Simulation summary

amorphous InGaZnO4 (a-InGaZnO4), In atom (with a share of the trapped electrons; neighbours O at 2.18, 2.19, 2.22, 2.25 and 2.48 Å; nearest metal In at 2.94 Å; 2.75 Å from the defect) at interstitial H (charge -1; as a hydroxyl; nearest metals Zn at 2.3 Å, Ga at 2.4 Å, Zn at 2.6 Å, Ga at 2.7 Å and Zn at 2.7 Å) by HSE06 ΔSCF on r²SCAN geometries (remark: not checked against measurements; a learned potential made the glass; the structure isn't a minimum in HSE06; it may ionize in a larger cell; metals trap two of the electrons, and in HSE06 such forms are almost never as stable as charge +1; includes a lasting rearrangement of the glass; without the cell's charged background, about 0.2 eV higher per unit of positive charge) → core-electron binding energy shift ΔCEBE of In 3d from the In mean in the defect-free film -0.74 eV